Simulation summary

cubic Y2O3, interstitial titanium (Ti_i)
functional: r2SCAN with HSE06 band edges
remark: a lower state may be missing; less sure for a partly filled d or f shell; the host's gap may be too narrow
(2+/1+) defect level above the top of the valence band: 3.99 eV
(2+/1+) defect level below the bottom of the conduction band: 1.66 eV

Hf_Mo–V_Te complex in free-standing monolayer 2H-MoTe2
functional: HSE06
remark: such values missed their lab check
(1−/2−) defect level above the top of the valence band: 1.29 eV
(1−/2−) defect level below the bottom of the conduction band: 0.28 eV
ε(-1/-2) vs. vacuum: -3.93 eV

Cl_P substitutional impurity in free-standing 2D black phosphorus (phosphorene)
functional: r2SCAN+rVV10 + spin-orbit coupling
remark: such values missed their lab check
(0/1−) defect level above the top of the valence band: 1.29 eV
(0/1−) defect level below the bottom of the conduction band: -0.26 eV
ε(0/-1) vs. vacuum: -3.90 eV

3C-SiC, vacancy–boron defect pair (v_C–B_C), energetically preferred configuration in each charge state
functional: DD-r2SCAN
remark: not checked against measurements
(0/1−) defect level above the top of the valence band: 2.27 eV
pressure coefficient of ε(0/-1) − EV: -3 meV/GPa
∂(E_CBM − ε(0/-1))/∂P: 2 meV/GPa

2H-WS2 [P63/mmc], interstitial manganese (Mn_i)
functional: DD-RSH-CAM
remark: a lower state may be missing; less sure for a partly filled d or f shell; this method missed its lab check
(2+/1+) defect level above the top of the valence band: 1.04 eV
(2+/1+) defect level below the bottom of the conduction band: 0.58 eV

I on S's site in free-standing monolayer 2H-MoS2
functional: dielectric-dependent range-separated hybrid r2SCAN
remark: such values missed their lab check
(1+/0) defect level above the top of the valence band: 1.58 eV
(1+/0) defect level below the bottom of the conduction band: 1.17 eV
ε(+1/0) vs. vacuum: -5.08 eV
(0/1−) defect level above the top of the valence band: 2.46 eV
(0/1−) defect level below the bottom of the conduction band: 0.29 eV
ε(0/-1) vs. vacuum: -4.20 eV

zinc-blende ZnSe [F-43m], C on Zn's site
functional: r2SCAN with HSE06 band edges
remark: the host's gap may be too narrow
(2+/1+) defect level above the top of the valence band: 0.64 eV
(2+/1+) defect level below the bottom of the conduction band: 1.78 eV
(1+/0) defect level above the top of the valence band: 1.19 eV
(1+/0) defect level below the bottom of the conduction band: 1.23 eV
(0/1−) defect level above the top of the valence band: 1.90 eV
(0/1−) defect level below the bottom of the conduction band: 0.52 eV

wurtzite CdS [P63mc], substitutional chromium on the cadmium site (Cr_Cd)
functional: r2SCAN+rVV10 with HSE06 band edges
remark: less sure for a partly filled d or f shell; this method missed its lab check
(2+/1+) defect level above the top of the valence band: 0.39 eV
(2+/1+) defect level below the bottom of the conduction band: 1.84 eV
(1+/0) defect level above the top of the valence band: 1.16 eV
(1+/0) defect level below the bottom of the conduction band: 1.07 eV
experimental value: CdS (P63mc): defect level below the conduction band = 1.5 eV (for Cr, donor, ionization of Cr2+, approximate), defect level above the valence band = 1.47 eV (for Cr, donor (0/+), substitutional on cation site)

monoclinic HfO2 [P21/c], oxygen–titanium defect pair (O_i–Ti_Hf), energetically preferred configuration in each charge state
functional: HSE06
remark: not checked against measurements
(1+/0) defect level above the top of the valence band: 1.24 eV
pressure coefficient of ε(+1/0) − EV: -31 meV/GPa
∂(E_CBM − ε(+1/0))/∂P: 31 meV/GPa

baddeleyite (ZrO2), substitutional manganese on the zirconium site (Mn_Zr)
functional: r2SCAN with HSE06 band edges
remark: less sure for a partly filled d or f shell; the host's gap may be too narrow; this method missed its lab check
(0/1−) defect level above the top of the valence band: 2.43 eV
(0/1−) defect level below the bottom of the conduction band: 2.78 eV
(1−/2−) defect level above the top of the valence band: 3.02 eV
(1−/2−) defect level below the bottom of the conduction band: 2.18 eV

Sb on Sn's site beside a vacancy of S in free-standing monolayer 1T-SnS2
functional: dielectric-dependent range-separated hybrid r2SCAN
remark: the defect holds the carrier little better than the perfect sheet does; such values missed their lab check
(2+/1+) defect level above the top of the valence band: 0.50 eV
(2+/1+) defect level below the bottom of the conduction band: 3.09 eV
ε(+2/+1) vs. vacuum: -7.53 eV

H_ad–Cr_W complex, free-standing 2H-phase WSe2 single layer
functional: r2SCAN+rVV10 + spin-orbit coupling
remark: the same atoms are lower as another defect; such values missed their lab check
(1−/2−) defect level above the top of the valence band: 2.03 eV
(1−/2−) defect level below the bottom of the conduction band: -0.61 eV
ε(-1/-2) vs. vacuum: -3.06 eV

AlN, substitutional phosphorus on the nitrogen site (P_N), energetically preferred configuration in each charge state
functional: HSE06
remark: not checked against measurements
(2+/1+) defect level above the top of the valence band: 0.59 eV
pressure coefficient of ε(+2/+1) − EV: 3 meV/GPa
∂(E_CBM − ε(+2/+1))/∂P: 41 meV/GPa

Si, vacancy–bismuth defect pair (v_Si–Bi_Si), spin-polarized, total moment 2 μB at charge state +1 and 1 μB at charge state 0
functional: r2SCAN
remark: the spin is unsure; may be a broken-symmetry spin state; this method missed its lab check
(1+/0) defect level above the top of the valence band: 0.04 eV
(1+/0) defect level below the bottom of the conduction band: 0.73 eV

freestanding monolayer h-BN with Cr substituted at the N site
functional: HSE06
remark: such values missed their lab check
(2+/1+) defect level above the top of the valence band: -0.73 eV
ε(+2/+1) vs. vacuum: -7.29 eV
(1+/0) defect level above the top of the valence band: 1.71 eV
ε(+1/0) vs. vacuum: -4.85 eV
(0/1−) defect level above the top of the valence band: 4.72 eV
ε(0/-1) vs. vacuum: -1.85 eV

MgO, vacancy–lithium defect pair (v_Mg–Li_Mg), energetically preferred configuration in each charge state
functional: HSE06
remark: not checked against measurements
(0/1−) defect level above the top of the valence band: 1.25 eV
pressure coefficient of ε(0/-1) − EV: -13 meV/GPa
∂(E_CBM − ε(0/-1))/∂P: 78 meV/GPa

cubic BAs [F-43m], La on B's site
functional: r2SCAN with HSE06 band edges
remark: not converged with the cell's size; less sure for a partly filled d or f shell
(1+/0) defect level above the top of the valence band: 0.43 eV
(1+/0) defect level below the bottom of the conduction band: 1.40 eV

alpha-Ga2O3, substitutional iron on the gallium site (Fe_Ga)
functional: DD-RSH-CAM
remark: less sure for a partly filled d or f shell; a charge may not be stable; the host's gap may be too wide; this method missed its lab check
(2+/1+) defect level above the top of the valence band: 1.08 eV
(2+/1+) defect level below the bottom of the conduction band: 4.82 eV
(1+/0) defect level above the top of the valence band: 1.27 eV
(1+/0) defect level below the bottom of the conduction band: 4.63 eV

diamond-cubic Ge [Fd-3m], interstitial C
functional: G₀W₀@r2SCAN + r2SCAN relaxation energies
remark: an unsure finite-size correction; a lower state may be missing; spin-orbit coupling matters here, and is left out; a charge may not be stable; not converged with the cell's size; not checked against measurements
(0/1−) defect level above the top of the valence band: 0.52 eV

corundum (Al2O3), vacancy–vacancy defect pair (v_O–v_O), energetically preferred configuration in each charge state
functional: DD-r2SCAN
remark: not checked against measurements
(2+/1+) defect level above the top of the valence band: 4.76 eV
pressure coefficient of ε(+2/+1) − EV: -18 meV/GPa
∂(E_CBM − ε(+2/+1))/∂P: 68 meV/GPa

GaP, zinc–oxygen defect pair (Zn_Ga–O_P), spin-polarized, total moment 0 μB at charge state 0 and 1 μB at charge state -1
functional: DD-r2SCAN
remark: one charge is never the lowest (negative U)
(0/1−) defect level above the top of the valence band: 1.97 eV
(0/1−) defect level below the bottom of the conduction band: 0.38 eV

an extra Ru atom in amorphous Ta2O5, mean over cells' lowest sites
functional: PBEsol on r2SCAN geometries
remark: not checked against measurements; a learned potential made the glass
(4+/3+) defect level above the top of the valence band: 1.17 eV
(3+/2+) defect level above the top of the valence band: 1.65 eV
(2+/0) defect level above the top of the valence band: 2.16 eV

Ru on Pt's site in free-standing monolayer 1T-PtSe2
functional: HSE06
remark: such values missed their lab check
(1−/2−) defect level above the top of the valence band: 2.34 eV
(1−/2−) defect level below the bottom of the conduction band: -0.37 eV
ε(-1/-2) vs. vacuum: -3.79 eV

cubic diamond (C), vacancy–silicon defect pair (v_C–Si_C), energetically preferred configuration in each charge state
functional: DD-r2SCAN
(0/1−) defect level above the top of the valence band: 1.55 eV
pressure coefficient of ε(0/-1) − EV: -2 meV/GPa
∂(E_CBM − ε(0/-1))/∂P: 7 meV/GPa